La5Sc(041) slab in Cmcm, orthorhombic by DFT-LDA -> surface formation energy 0.96 J m-2
Cs2MgGeTe2Se2 in P-421m, (110) surface by HSE06, as a correction to r²SCAN -> HSE06 ionization potential 3.57 eV, E_vac − EC (HSE06) 1.34 eV